{"compound": "model SiOCH: methylated a-SiO₂, 2.8 Si-CH₃ nm⁻², 1.4 OH nm⁻²", "system": "dicarbonyl(cyclopentadienyl)cobalt adsorbed, 1.45 nm² supercell, gas pressure 10 Pa", "method": "transition-state theory on r²SCAN+rVV10", "remark": "not checked against measurements; one patch of a glass that a learned potential made; the slab may have a lower form", "log10 of the equilibrium fractional coverage by the intact molecule, ignoring reactions (250 °C)": -7.3}
{"compound": "gaseous SiCl2(OiPr)", "system": "name: dichloro(isopropoxo)silicon", "method": "ωB97M-V//ωB97X-D3(BJ)", "Si 3p share of the extra electron's orbital in the relaxed anion [%]": 33, "Si 3s share of the extra electron's orbital in the relaxed anion [%]": 33, "Cl 3p share of the extra electron's orbital in the relaxed anion [%]": 27, "root-mean-square radius of the extra electron's orbital in the relaxed anion [Å]": 1.9}
{"compound": "amorphous 5:1:6 indium-gallium-zinc oxide", "system": "Zn atom (bonded to 5 O at 1.99 to 2.25 Å), quenched structure 4, no defects", "method": "r²SCAN", "remark": "such values missed their lab check; a learned potential made the glass", "quadrupole coupling C_Q of ⁶⁷Zn [MHz]": -15.4, "field-gradient asymmetry η": 0.88}
{"compound": "diamond cubic Si", "space_group": "#227", "system": "point defect Au(Si), charge 0, spin 1/2, about C1 symmetry, nucleus: Si with 4 Si at 2.35 to 2.36 Å, 3.81 Å from the atom with the most spin", "method": "PBEsol on HSE06 geometries", "remark": "not the lowest state that a search found; the ground state is unsure", "net spin on the atom (in its Voronoi cell) [electrons]": 0.032}